Q: What does GGA-PBEsol give for LaPPd₂Sb(100) [P4/nmm] (8.9-Å-thick slab)?
A: The surface energy per unit area is 1.05 J/m2.

Q: What does GGA-PBEsol give for Au₃Sb₂ [Pbam]?
A: The volume per atom is 24.3 Å³ per atom.